First-principles data

bare Ru(0001), bis(ethylcyclopentadienyl)manganese adsorbed, 1.01 nm² cell, gas at 10 Pa | transition-state theory on optB88-vdW//r²SCAN+rVV10 (remark: not checked against measurements; crowded by its periodic images; the adsorbed molecule has a nearly broken bond; the gas's spin state is unsure) | log₁₀ of the equilibrium fractional surface coverage of the undissociated molecule at 250 °C, reactions excluded: 0.0
bare (100) face of TiN, MoO2Cl2 adsorbed on a full inhibitor layer of pyrrole (bound by pyrrole → C4H4N* + ½ H2; 3.9 per nm²), less one molecule per cell,, 1.78 nm² cell, gas at 10 Pa | transition-state theory on optB88-vdW//r²SCAN+rVV10 (remark: not checked against measurements; with estimated vibrations) | log₁₀ of the equilibrium fractional surface coverage of the undissociated molecule at 400 °C, reactions excluded: 0.0
amorphous HfO2 surface with an OH density of 6.7 nm⁻², HfCl4 adsorbed on a full inhibitor layer of trichloro(propyl)silane (bound by Si(nPr)Cl3 + H* → SiC3H7Cl2* + HCl; 2.5 per nm²), less one molecule per cell,, 1.19 nm² cell, gas at 10 Pa | transition-state theory on r²SCAN+rVV10 (remark: not checked against measurements; one patch of a glass that a learned potential made; with estimated vibrations) | log₁₀ of the equilibrium fractional surface coverage of the undissociated molecule at 250 °C, reactions excluded: 0.0
clean W(110) surface, HfCl4 adsorbed on a full inhibitor layer of acetone (bound by acetone → C3H5O* + ½ H2; 4.7 per nm²), 1.48 nm² cell, gas at 10 Pa | transition-state theory on optB88-vdW//r²SCAN+rVV10 (remark: not checked against measurements; the adsorbed precursor has a lower state, perhaps behind a barrier; with estimated vibrations) | log₁₀ of the equilibrium fractional surface coverage of the undissociated molecule at 250 °C, reactions excluded: -8.1
amorphous TiO2 with 4.1 OH per nm², carrying the product of O-H* + Mo(PhEt)2 → O-Mo(PhEt)(PhEt·H)*, H2 adsorbed, 1.46 nm² cell, gas at 10 Pa | transition-state theory on r²SCAN+rVV10 (remark: not checked against measurements; one patch of a glass that a learned potential made; the precursor's own reaction is doubtful) | log₁₀ of the equilibrium fractional surface coverage of the undissociated molecule at 250 °C, reactions excluded: -7.1
amorphous Si2N2O with 1.7 NH2, 3.4 OH and 3.4 NH per nm², methoxo(methyl)bis(methylcyclopentadienyl)hafnium adsorbed, 1.18 nm² cell, gas at 10 Pa | transition-state theory on rev-vdW-DF2//r²SCAN+rVV10 (remark: not checked against measurements; one patch of a glass that a learned potential made; the slab has a lower form) | log₁₀ of the equilibrium fractional surface coverage of the undissociated molecule at 250 °C, reactions excluded: -5.8
amorphous SiO2 after drying, with exposed, strained Si and a free OH coverage of 1.4 per nm², HfCl4 adsorbed, 1.45 nm² cell, gas at 10 Pa | transition-state theory on optB88-vdW//r²SCAN+rVV10 (remark: not checked against measurements; one patch of a glass that a learned potential made; the slab has a lower form) | log₁₀ of the equilibrium fractional surface coverage of the undissociated molecule at 250 °C, reactions excluded: -2.0
Si(100)-(2×1), with one OH and one H on each dimer, and every OH on the same side of the row, MoCl5 adsorbed, 1.18 nm² cell, gas at 10 Pa | transition-state theory on optB88-vdW//r²SCAN+rVV10 (remark: not checked against measurements; a lower, reacted state exists; includes a surface proton's move) | log₁₀ of the equilibrium fractional surface coverage of the undissociated molecule at 250 °C, reactions excluded: 0.0
clean Cu(111) surface, bis(acetylacetonato)dicarbonylruthenium adsorbed on a full inhibitor layer of butanethiol (bound by BuSH → C4H9S* + ½ H2; 6.1 per nm²), less one molecule per cell,, 1.48 nm² cell, gas at 10 Pa | transition-state theory on rev-vdW-DF2//r²SCAN+rVV10 (remark: not checked against measurements; with estimated vibrations) | log₁₀ of the equilibrium fractional surface coverage of the undissociated molecule at 250 °C, reactions excluded: -8.1
amorphous WO3 with an OH density of 4.1 nm⁻², as a model of native W oxide, MoCl5 adsorbed on a full inhibitor layer of 3-hexyne (bound by hexyne + H* → C6H11*; 2.7 per nm²), less one molecule per cell,, 1.46 nm² cell, gas at 10 Pa | transition-state theory on rev-vdW-DF2//r²SCAN+rVV10 (remark: not checked against measurements; one patch of a glass that a learned potential made; with estimated vibrations) | log₁₀ of the equilibrium fractional surface coverage of the undissociated molecule at 400 °C, reactions excluded: -9.4
Si0.5Ge0.5(100) surface with each dimer's Si bearing OH and its Ge bearing H, on alternate sides of the dimer row, HfCl4 adsorbed on a full inhibitor layer of (dimethylamino)trimethylsilane (bound by SiMe3(NMe2) + H* → SiC3H9* + C2H7N; 3.3 per nm²), less one molecule per cell,, 1.22 nm² cell, gas at 10 Pa | transition-state theory on HSE06-D3(BJ)//r²SCAN+rVV10 (remark: not checked against measurements; one random arrangement of the alloy; with estimated vibrations) | log₁₀ of the equilibrium fractional surface coverage of the undissociated molecule at 250 °C, reactions excluded: -1.6
disordered RuO2 layer on Ru(0001), with 3.8 OH per nm² (a model of ruthenium's native oxide), bis(ethylcyclopentadienyl)ruthenium adsorbed on a full inhibitor layer of acetic acid (bound by AcOH + OH* → C2H3O2* + H2O; 3.8 per nm²), less one molecule per cell,, 1.57 nm² cell, gas at 10 Pa | transition-state theory on optB88-vdW//r²SCAN+rVV10 (remark: not checked against measurements; a better pose may have been missed; its electronic state is in doubt; one patch of a glass that a learned potential made; the reference layer relaxed to a lower form; with estimated vibrations) | log₁₀ of the equilibrium fractional surface coverage of the undissociated molecule at 250 °C, reactions excluded: -4.4
amorphous MoO3 with 4.1 OH per nm² (a model of molybdenum's native oxide), tricarbonyl(trimethylenemethane)ruthenium adsorbed on a full inhibitor layer of bis(dimethylamino)dimethylsilane (bound by SiMe2(NMe2)2 + H* → SiC4H12N* + C2H7N; 2.0 per nm²), less one molecule per cell,, 1.46 nm² cell, gas at 10 Pa | transition-state theory on optB88-vdW//r²SCAN+rVV10 (remark: not checked against measurements; one patch of a glass that a learned potential made; the reference layer relaxed to a lower form; with estimated vibrations) | log₁₀ of the equilibrium fractional surface coverage of the undissociated molecule at 250 °C, reactions excluded: -3.4
wurtzite CoO(0001) with 5.7 bridging OH per nm² (a model of cobalt's native oxide), tetrakis(dimethylamido)hafnium adsorbed on a full inhibitor layer of (dimethylamino)trimethylsilane (bound by SiMe3(NMe2) + H* → SiC3H9* + C2H7N; 2.8 per nm²), 1.40 nm² cell, gas at 10 Pa | transition-state theory on optB88-vdW//r²SCAN+rVV10 (remark: not checked against measurements; this method nearly closes the oxide's gap; with estimated vibrations) | log₁₀ of the equilibrium fractional surface coverage of the undissociated molecule at 250 °C, reactions excluded: -8.5
pristine cubic TaN(100), distorted, H2O adsorbed on a full inhibitor layer of butylphosphonic acid (bound by BuPO3H2 → PC4H10O3* + ½ H2; 5.2 per nm²), 1.54 nm² cell, gas at 10 Pa | transition-state theory on optB88-vdW//r²SCAN+rVV10 (remark: r2SCAN+rVV10 missed its lab check on layers' densities and losses; the ideal slab's distortion is peculiar to this cell; the reference surface relaxed to a lower form) | log₁₀ of the equilibrium fractional surface coverage of the undissociated molecule at 250 °C, reactions excluded: -7.9
amorphous Al2O3 with 7.2 OH per nm², MoO2Cl2 adsorbed on a full inhibitor layer of trimethoxy(phenyl)silane (bound by SiPh(OMe)3 + H* → SiC8H11O2* + CH4O; 1.8 per nm²), less one molecule per cell,, 1.11 nm² cell, gas at 10 Pa | transition-state theory on HSE06-D3(BJ)//r²SCAN+rVV10 (remark: not checked against measurements; one patch of a glass that a learned potential made; the slab has a lower form; with estimated vibrations) | log₁₀ of the equilibrium fractional surface coverage of the undissociated molecule at 400 °C, reactions excluded: -2.1
Mo(110), with half a layer of O in threefold hollows (2×1), bis(ethylcyclopentadienyl)ruthenium adsorbed, 1.12 nm² cell, gas at 10 Pa | transition-state theory on r²SCAN+rVV10 (remark: not checked against measurements) | log₁₀ of the equilibrium fractional surface coverage of the undissociated molecule at 250 °C, reactions excluded: -3.2